Calculated properties

B substituting for Si at the coincidence interface of tetragonal MoSi2(110) with bcc Ta(110), solute on the most open Si site, 1.06 nm² per solute atom, 3:7 surface-cell match, 24.7° rotation, Ta strain 1.4% and -3.1% by r2SCAN (remark: not checked against measurements; an idealized interface, with no sites tried inside the Ta) => energy of the segregated solute minus that of the solute on a substitutional site in bulk MoSi2 -0.10 eV
ZB gallium monoarsenide, Ir-for-Ga substitution (Ir_Ga), charge 0, spin 1, about Cs symmetry, nucleus: Ga with 4 As at 2.45 to 2.49 Å, 3.99 Å from the atom with the most spin, mean of 2 alike by r²SCAN on HSE06 geometries (remark: the ground state is unsure; the isotropic part lacks core polarization; in a test radical the isotropic part was over 25% off the all-electron value) => isotropic hf interaction constant a of ⁶⁹Ga 41.5 MHz, b(⁶⁹Ga) (axial hf term, A∥ = a + 2b) 2.33 MHz
*AlI3 → *AlI2 + *I on NiAl(100) (Al-terminated) by harmonic transition-state theory on RPBE//rev-vdW-DF2 (remark: it probably has a faster way to split) => log10(k_1/s⁻¹), forward step, T = 200 °C 13.0, log10(k_1/s⁻¹), forward step, T = 300 °C 12.9, log10(k_1/s⁻¹), forward step, T = 400 °C 12.8, base-10 logarithm of the reactive sticking coefficient at 300 °C 0.0
gas-phase reaction W(CO)5(CNMe) → W(CO)4(CNMe) + CO, CNMe: methyl isocyanide by a collision-limit estimate on ωB97M(2)//PBE0-D3(BJ) (remark: not checked against measurements) => upper bound on log10(k∞/s⁻¹) at 200 °C -2.6, upper bound on log10(k∞/s⁻¹) at 300 °C 1.1, upper bound on log10(k∞/s⁻¹) at 400 °C 3.7
metallic silver [No. 225], Cd_Ag at the (111) CTB, ΔE = E(site) − E(bulk site) by PBEsol on rescaled r²SCAN geometries (VASP) (remark: not checked against measurements) => E_site at d = 0.0 Å from the fault center (hexagonal layer) -0.016 eV, relative energy of the site with local cubic stacking at a distance of 2.4 Å from the middle of the fault -0.007 eV
gas-phase ion-pair formation e⁻ + Ge(OH)(iPr-amd) → Ge(OH)⁺ + iPr-amd⁻ + e⁻, iPr-amd: N,N'-diisopropylacetamidinato by r²SCAN-D4//ωB97X-D3(BJ) (remark: not checked against measurements) => thermochemical threshold at 0 K 8.79 eV
diamond-cubic germanium [No. 227], In–vacancy defect pair (In_Ge–V_Ge), at the measured lattice, charge -2, spin 1/2, about C2h symmetry, nucleus: In with 6 Ge at 2.83 to 2.86 Å, part of the defect, 2.85 Å from the atom with the most spin by HSE06 (remark: probably depends on the cell's size; sensitive to the k-mesh; the isotropic part lacks core polarization) => smallest-magnitude principal value of the ¹¹⁵In hyperfine tensor -265 MHz, ¹¹⁵In A-tensor principal component (middle in magnitude) -270 MHz, ¹¹⁵In hyperfine A-tensor eigenvalue with the largest absolute value -274 MHz
hexagonal La2O3 [P-3m1], F on O's site next to Hf on La's site, charge -1, spin 1/2, on the O site with 6 La at a mean 2.73 Å, about C1 symmetry, nucleus: O with 4 La at 2.32 to 2.39 Å, 2.37 Å from the atom with the most spin by HSE06 (remark: the cell is far too small for this state) => ¹⁷O HFC principal value A_ii (lowest in magnitude) 1.36 MHz, ¹⁷O HFC principal value A_ii (second largest in magnitude) 1.53 MHz, ¹⁷O A-tensor eigenvalue of largest magnitude -10.3 MHz, core correction A_1c to the ¹⁷O Fermi-contact hyperfine coupling 2.80 MHz
orthorhombic Pca2₁ Hf0.5Zr0.5O2, uniform switching through the tetragonal structure, (011) film, ε_biax = +1%, one quasirandom Hf16Zr16O64 cell by r²SCAN+rVV10 (remark: this method missed its lab check; real films switch at far lower fields) => theoretical intrinsic coercivity from the steepest slope of the polarization-reversal path, forward 14.3 MV/cm, intrinsic E_c from the steepest slope of the path (backward) 14.0 MV/cm
bixbyite In2O3 [Ia-3], Ga on In's site next to Mg on In's site, charge 0, spin 1/2, on the In site with 6 O at a mean 2.18 Å and the In site with 6 O at a mean 2.19 Å, about C1 symmetry, nucleus: Ga with 6 O at 2.00 to 2.15 Å, part of the defect, 2.15 Å from the atom with the most spin by PBEsol on HSE06 geometries (remark: a lower, rearranged state exists; the isotropic part lacks core polarization) => isotropic hf interaction constant a of ⁶⁹Ga -46.0 MHz, b(⁶⁹Ga) (axial hf term, A∥ = a + 2b) -0.58 MHz
ferroelectric orthorhombic hafnium dioxide, Al–Ta defect pair (Al_Hf–Ta_Hf), charge +1, spin 1/2, about C1 symmetry, nucleus: O with 3 Hf at 2.02 to 2.22 Å, 2.68 Å from the atom with the most spin by r²SCAN on HSE06 geometries (remark: the electron may be partly the host's own; in a test radical the isotropic part was over 25% off the all-electron value) => ¹⁷O Fermi contact term -13.9 MHz, ¹⁷O dipolar hyperfine coupling T (A∥ = a_iso + 2T) -11.3 MHz
gaseous Ni(PH3)⁻, doublet, in loosely held pieces, anion of: (phosphine)nickel by ωB97X-D3(BJ) => Hirshfeld atomic charge of Ni -0.84 e, Hirshfeld spin population ρ_spin(Ni) 1.01
P21/c ZrO2 with 6.25% of the cations replaced by Mg and 12.5% by Nb, stress-free, Zr26Nb4Mg2O64 SQS supercell, one configuration by HSE06 on r²SCAN+rVV10 geometries (remark: not checked against measurements) => energy difference from the polar Pca2_1 phase, E − E(Pca2_1) -72.2 meV per formula unit
antimony tritelluride, primary knock-on tellurium atom, tetradymite structure, primary knock-on with 6 Sb bonds, 140 atoms at 0 K, r2SCAN+rVV10 cell, initial momentum along [-0.35 1 -0.65 0.03], 36° from the nearest bonded neighbour, 0.9 Å impact parameter on the Te atom 4.2 Å ahead, recoil energy 10.9 eV, single run by r2SCAN (remark: not checked against measurements) => excess energy of the relaxed damaged cell over the undamaged cell 1.11 eV
wurtzite zinc monoxide, Pd interstitial migration, path: the lowest for long-range travel, charge 0 by PBEsol (remark: a rival form or path lies close; not checked against measurements) => minimum eigenvalue of ΔP_ij = P_ij(saddle) − ⟨P_ij(ground state)⟩, averaged over orientations, P being the elastic dipole tensor (positive for expansion) -0.6 eV, ΔP_2 (ΔP_1 ≤ ΔP_2 ≤ ΔP_3), principal values of the saddle-point elastic dipole minus the orientation-averaged ground-state dipole, positive = expansive 0.3 eV, ΔP_max, largest principal elastic dipole of the transition state after subtracting the orientation-averaged ground-state dipole (positive for dilatation of the crystal) 1.0 eV
4H-carborundum, Zn-for-Si substitution (Zn_Si), 4H polytype, Si(h) site, q = -1, 1 unpaired electron, no phonon-carrier scattering, defect concentration 1×10²⁰ cm⁻³, directionally averaged by r²SCAN + T-matrix and Boltzmann transport (remark: this method missed its lab check on dopants that give free carriers; the defect's scattering is probably a little low; leaves out scattering by the defect's spin or reorientation; rough, as its electronic state depends on the k-points) => lattice thermal conductivity at room temperature with defect scattering from force-constant changes only 238 W m-1 K-1
amorphous phase of In-Ga-Zn-O with 1:2:1 cation stoichiometry, O atom (of a hydroxyl; neighbours Ga at 1.88 Å (which has 4 O), In at 2.21 Å (6 O); H at 1.000 Å; 1.0 Å from the defect) at interstitial H (charge +1; as a hydroxyl; nearest metals Ga at 2.3 Å, In at 2.6 Å, Ga at 2.8 Å, Ga at 2.8 Å and Ga at 2.9 Å) by LAK on r²SCAN geometries (remark: such values missed their lab check; a learned potential made the glass) => electric quadrupole coupling constant C_Q of the O-17 nucleus 5.06 MHz, electric field gradient asymmetry parameter 0.79
atomic H adsorbed on Al-terminated D023-ZrAl3(110) by rev-vdW-DF2 => shortest interfacial H–Al bond, adsorbate H to surface Al 1.80 Å
shorted thin-film capacitor of wurtzite-structured Al0.67Sc0.33N(0001) with V-terminated VN(111) as top and bottom electrodes, film thickness 8 cation planes, less abundant cation ordered in zigzag chains, rock-salt-structured VN strained in-plane to match the film, atomically sharp interfaces, single-domain state by PBEsol in Quantum ESPRESSO on r²SCAN+rVV10 geometries (remark: not checked against measurements; an electrode reconstructed) => out-of-plane electric field in the film (negative when opposite to the polarization) 4.0 MV/cm
a shorted capacitor of wurtzite Al0.67Sc0.33N (0001) on Pt(111) and under W-ended WN(0001), 8 cation planes thick, ordered alloy with zigzag chains of the rarer cation, fcc Pt and NiAs-type WN strained to fit the film, abrupt single-domain model, polarized away from the top interface by PBEsol with a finer k-mesh on r²SCAN+rVV10 geometries (remark: the same calculation in HSE06 missed its lab check) => Schottky barrier for electrons Φ_Bn (P away from the contact) 0.53 eV, n-type SBH (polarization into the interface) 1.90 eV, Schottky barrier for holes Φ_Bp (P away from the contact) 2.39 eV, E_F − E_V at the interface that the polarisation points towards 1.02 eV
β-Ga2O3:I (C2/m) with [I] = 3.2×10²¹ cm⁻³ (5.56% of the O sites), supercell with periodic neutral dopants, site neighbouring 3 Ga with 1 at tetrahedral sites, lattice constants from r2SCAN for the undoped host, no spin-orbit by HSE06 on r²SCAN geometries (remark: not checked against measurements; the valence band edge is ill-defined) => calculated mean energy of the second-lowest impurity band in the gap relative to the VBM 0.79 eV, calculated lower edge of the second-lowest in-gap impurity band relative to the valence band maximum 0.64 eV, calculated top of the second-lowest impurity band in the band gap, measured from the valence band maximum 1.15 eV, filling fraction of the second-lowest in-gap impurity band 100 %, fraction of the second-lowest impurity band in the gap localized on I 42 %, I-neighbor fraction of the second-lowest IB in the gap 6 %
monoclinic zirconium oxide, Mg–Sc defect pair (Mg_Zr–Sc_Zr), lowest-energy configuration for each charge state by HSE06 (remark: the pair may not be bound; its two charges lie on unlike sites or axes; not checked against measurements) => (-/3-) level relative to the valence band maximum 1.67 eV, dε(-1/-3)/dP, referenced to the VBM 9 meV/GPa, pressure dependence of the (-1/-3) level depth below E_C, d(E_C − E_T)/dP -13 meV/GPa
CuAu-I ordered GaInAs2 [No. 115], vacancy–H defect pair (V_In–H_i), In and Ga in alternate (001) planes (the real alloy is mostly random), charge -2, Cs symmetry, local vibrational mode: the 3rd highest of 3, a bend or wag of H across its bond to As by r2SCAN => kinetic energy distribution (KED) fraction for the H atom in the defect 0.96, squared amplitude of the normalised mass-weighted eigenvector on one As atom at a distance of 1.51 Å from the defect H 0.02, vibration angle of the defect's H atom with respect to the c-axis 33 degrees
hydroxylated α-Al2O3(1-102), with 4.1 terminal OH and 4.1 bridging OH per nm², ordered monolayer of the aminosilane C10H17NSi (O-H* + R-SiMe2(NMe2) → O-SiMe2R* + HNMe2, R = phenyl), 2.74 molecules per nm², 2 per cell by optB88-vdW on rev-vdW-DF2 geometries (remark: not checked against measurements) => ΔE_rxn per molecule (vs uncoated surface + gas, negative if favourable) -1.28 eV
gaseous GeCl2(OH), name: dichloro(hydroxo)germanium by binary-encounter-Bethe (BEB) theory on G0W0 levels//ωB97X-D3(BJ) (remark: not checked against measurements) => energy of the electron-impact ionisation cross-section maximum 72 eV
gallium mononitride [No. 186], Li_Ga at the perfect basal screw dislocation, Burgers vector 1/3⟨11-20⟩, line along ⟨11-20⟩, core structure: shuffle set, in the middle of a six-membered ring, one defect per 12.7 Å of line by HSE06 on r²SCAN geometries (remark: not checked against measurements) => stable q (core site, E_F − E_V = E_g/2) -2 e, equilibrium charge state q in the bulk for E_F = E_VBM + E_g/2 -2 e, charge transition level ε(0/-1) at the dislocation core, relative to the bulk VBM 0.86 eV, charge transition level ε(-1/-2) at the dislocation core, relative to the bulk VBM 1.56 eV, (0/-1) transition level above the bulk valence band maximum for the defect in bulk material 0.48 eV, (-1/-2) transition level above the bulk valence band maximum for the defect in bulk material 1.14 eV
surface reaction Rh(CH2CHCH2)(CO)2(ads) → Rh(CH2CHCH)(CO)2(ads) + H(ads) on Al/Rh-terminated RhAl(110) with 15.8 Rh adatoms per nm², surface cell area 1.01 nm² by RPBE//rev-vdW-DF2 (remark: it may split as it lands) => activation energy (E_a) relative to the adsorbed reactant state 0.49 eV
bare amorphous InGaZnO4, band of the antisymmetric C-H stretch of CH3 bonded to Ga (2 modes per cell) at the reacting site before the step AlMe2* → AlMe* + Me* (earlier: AlMe3 monomer dissociates at its bond to Me), 1.2 nm² cell by PBEsol (remark: one small patch, and a learned potential made the glass) => mean bond length ⟨r⟩ of the stretching bonds 1.101 Å
Ta substituted for one N atom 0.8 Å below the N-terminated ε-TaN(10-11) surface, Ta does not stay on-site when relaxed by rev-vdW-DF2 => height of Ta relative to the top atomic plane of the clean surface 0.58 Å, Ta displacement from the ideal lattice site 1.52 Å, shortest Ta–N distance 2.07 Å, distance between Ta and its nearest Ta neighbour 2.66 Å, net charge on tantalum (Bader partitioning) 0.19 e, maximal displacement magnitude among host atoms 0.23 Å
first intermediate in the aqueous cleavage of the Si-O bond of SiF3-OZr(OH)3 (a cluster model of a silicate of Zr) by F⁻, 3 further explicit waters, etchant at 1 mol/L, associative path; at this point: adduct by B3LYP-D4/C-PCM => Si–O distance to the leaving group 1.616 Å
H3PO4-mediated Nb–O bond scission in the Nb2O5 model cluster NbO(OH)2-ONbO(OH)2 in water, 3 additional explicit water molecules, 1 M etchant, pathway in which the metal first binds the incoming group by ωB97M-V/C-PCM//B3LYP-D4 (remark: this method missed its lab check; the metal has fewer neighbors than in many solids, so may react far more easily than its film; the metal may hold too few waters; ωB97M-V's barriers on metals are below measured ones; forms with a further bridge, which can be much lower, were left out) => activation free energy at 25 °C (largest rise from the reactants or any earlier minimum) 31.8 kJ/mol, base-10 logarithm of the per-bond Eyring rate in s⁻¹ at 25 °C and an etchant concentration of 1 mol L⁻¹ 7.2
ruthenium monosilicide [No. 221], constant hydrostatic P = 4 GPa, tension ∥ [111], other σ_ij relaxed, σ and ε referenced to the state under P alone by r2SCAN (remark: past the first instability in r2SCAN) => minimum eigenvalue of the acoustic tensor at 10% tensile strain 66.1 GPa, minimum eigenvalue of the acoustic tensor at 17.5% tensile strain 27.1 GPa